DFT results

HSE06 on r2SCAN+rVV10 geometries gives polar orthorhombic (Pca21) ZrO2 (clamped to the polar phase's (111) plane at -2% biaxial strain, in its own lowest orientation) (remark: not checked against measurements) a highest filled level relative to the polar Pca21 film's (aligned at the anions) of 0.00 eV and a lowest empty level relative to the polar Pca21 film's (aligned at the anions) of 0.01 eV.
HSE06 on r2SCAN+rVV10 geometries predicts that antipolar orthorhombic (Pbca) HfO2 with Mg on 3.12% of the cation sites and compensating vacancies on 1.56% of the O sites (clamped to the polar phase's (001) plane at -3% biaxial strain, in its own lowest orientation, one quasi-random Hf31MgO63 cell) (remark: not checked against measurements) has a highest filled level relative to the polar Pca21 film's (aligned at the anions) of -0.18 eV and a lowest empty level relative to the polar Pca21 film's (aligned at the anions) of -0.06 eV.